First-principles data

* La3TiO6 in Cmc21: DFT-HSE06 heat of formation -3.4 eV atom⁻¹